Computed values

NaUTeO6 (C2/m) / r2SCAN meta-GGA (remark: without LO-TO splitting) / top optical phonon 774 cm-1
Ac2MgO4 (I4/mmm) / r2SCAN meta-GGA (remark: without LO-TO splitting) / top optical phonon 666 cm-1
RbCl5 (P63/mmc) / r²SCAN+rVV10 (remark: without LO-TO splitting) / top optical phonon 474 cm-1
Mo2Se3S (P-6m2) / r²SCAN+rVV10 (remark: without LO-TO splitting) / top optical phonon 399 cm-1
KLi2Br3 (Cmc21) / r2SCAN meta-GGA (remark: without LO-TO splitting) / top optical phonon 348 cm-1
CaFe2O4-type BaLa2O4 / r2SCAN meta-GGA (remark: without LO-TO splitting) / top optical phonon 538 cm-1
RhSbS (P213) / r2SCAN meta-GGA (remark: without LO-TO splitting) / top optical phonon 345 cm-1
CsAlGeSe4 (I-4) / r²SCAN+rVV10 (remark: without LO-TO splitting) / top optical phonon 403 cm-1
NaSbO3 (sodium antimonate) (Fd-3m) / r2SCAN meta-GGA (remark: without LO-TO splitting) / top optical phonon 823 cm-1
Cs6W2MoO12 (C2/c) / r2SCAN meta-GGA (remark: without LO-TO splitting) / top optical phonon 927 cm-1
ZnBe2F6 (C2) / r2SCAN meta-GGA (remark: without LO-TO splitting) / top optical phonon 864 cm-1
PtSnS (Pca21) / r2SCAN meta-GGA (remark: without LO-TO splitting) / top optical phonon 330 cm-1